Computed values

r2SCAN meta-GGA run on CuAl2-type Fe2B, aluminum dissolved at low concentration (remark: it replaces Fe) finished: dissolution enthalpy under solute-saturated conditions = 0.35 eV, volume difference relative to the pure host = 1.0 Å³ per solute atom
r2SCAN with HSE06 band edges run on La4Al2O9 (P21/c), La vacancy, site 4e at 0.17 0.63 0.57, in the growth that favours it most (remark: further charges may be stable) finished: formation energy with the Fermi level at midgap = 2.04 eV
r2SCAN with HSE06 band edges run on SnBeP2 (I-42d, tetragonal), antimony substitutional on tin (Sb_Sn), under the most favorable growth conditions for the defect finished: formation energy with the Fermi level at midgap = 1.17 eV
r2SCAN+rVV10 with HSE06 band edges run on HgCdTe2 (Pmn21), Te on Cd's site finished: unpaired-electron count n_unp at a net charge of +2 = 0.00, unpaired-electron count n_unp at a net charge of +1 = 1, unpaired-electron count n_unp at a net charge of 0 = 0.00
r2SCAN with HSE06 band edges run on anhydrite (CaSO4), copper interstitial (Cu_i), under the most favorable growth conditions for the defect (remark: further charges may be stable) finished: defect formation energy at the valence band maximum (q = +3) = -1.93 eV, defect formation energy at the valence band maximum (q = +2) = -2.50 eV, defect formation energy at the valence band maximum (q = +1) = -0.97 eV, defect formation energy at the valence band maximum (q = 0) = 4.95 eV, defect formation energy at the valence band maximum (q = -1) = 9.99 eV
r2SCAN meta-GGA run on PtBi3O7(010) surface (C222_1, orthorhombic), outermost layer a half-occupied layer of O, subsurface 2 Bi, a half-occupied layer of O and 4 O finished: work function φ = 5.2 eV
r2SCAN meta-GGA run on zinc-blende GaP (F-43m, cubic), oxygen–cadmium defect pair (O_P–Cd_Ga) finished: minimum energy found with respect to the nearest pair for charge 0 and defect–defect distance 4.52 Å = 0.85 eV
HSE06 hybrid DFT run on KHCO3 (P2_1/c, monoclinic) finished: computed band gap of the monolayer = 6.17 eV
r2SCAN+rVV10 with HSE06 band edges run on PdGeS3 (C2/m, monoclinic), sulfur antisite on the germanium site (S_Ge), under the most favorable growth conditions for the defect (remark: further charges may be stable) finished: formation energy with the Fermi level at midgap = 2.45 eV
r2SCAN meta-GGA run on Ti3As(100) surface (P4_2/n, tetragonal), outermost layer Ti, subsurface As and Ti finished: displacement of surface titanium atoms away from the middle of the slab = -0.14 angstrom
r2SCAN with HSE06 band edges run on NbO2 (I4_1/a, tetragonal), hydrogen interstitial (H_i), under the most favorable growth conditions for the defect finished: formation energy with the Fermi level at midgap = 1.23 eV
HSE06 hybrid DFT run on α-Al2O3 (R-3c, rhombohedral), tin substitutional on aluminum (Sn_Al) (remark: shallow levels aren't counted) finished: highest stable charge state = 1 e, most negative stable charge state = -1 e